Computed values

Within GGA-PBEsol, Mn2TiSe4 (P-1) is found to have an electronic density of states near the Fermi level (within about 0.4 eV) of 0.680 states/eV per atom, a DOS spin polarization near E_F of -2.79 % and a max. atomic spin moment m_s of 3.197 Bohr magnetons.
The point defect V(O)⁰ in AlZrSr2O6 (#225) (calculated in a cell of 30 atoms) was studied in HSE06 hybrid DFT, where its electronic density of states near the Fermi level (within about 0.4 eV) equals 0.256 states/eV per atom.
ZnAuSr (#62) was studied in SOGGA, where its cell volume per atom equals 23 Å^3/atom.
Within r2SCAN+D3(BJ)-ATM, the point defect V(O)⁰ (3-fold site) in MgSr2PoO6 (#12) (vs. pure elements, 30 atoms/cell) is found to have an energy of formation of 2.3 eV.
Within HSE06 hybrid DFT, Mg12Zn2AlGa (P4/mmm) is found to have a theoretical band gap E_g of 0.0 eV.
Within rMS-RPBEl, In5RhSc (#123) is found to have an electronic density of states near the Fermi level (within about 0.4 eV) of 0.341 states/eV per atom.
The point defect Co(Ti)⁰ (12-fold site) in Co3NbTi2 (#74) (calculated in a cell of 24 atoms) was studied in r2SCAN meta-GGA, where its electronic density of states near the Fermi level (within about 0.4 eV) equals 0.684 states/eV per atom, its DOS spin polarization near E_F equals 9.83 %, its net spin magnetisation per cell equals 11.39 Bohr magnetons and its max. atomic spin moment m_s equals 1.698 Bohr magnetons.
Within DFT-LDA, the (110) surface plane of Zn3Au2Ni (#123) (8.5 Å thick) (remark: doubtful) is found to have an electronic density of states near the Fermi level (within about 0.2 eV) of 0.400 states/eV per atom.
Within MGGAC, Ti4BaO6 (#123) is found to have an electronic density of states near the Fermi level (within about 0.4 eV) of 0.418 states/eV per atom.
The (100) surface plane of Mn4CaGe6 (#121) (9.5 Å thick) was studied in r2SCAN meta-GGA (remark: doubtful), where its work function φ equals 4.4 eV.
The point defect Cl(S) (site 1 of 3) in InTi3S6 (#164) (site fraction 1/24) was studied in r2SCAN+rVV10, where its electronic density of states near the Fermi level (within about 0.4 eV) equals 0.434 states/eV per atom.
BaGa2Se4 (Cccm) was studied in GGA-PBEsol, where its Debye temperature (elastic) equals 195.4 K.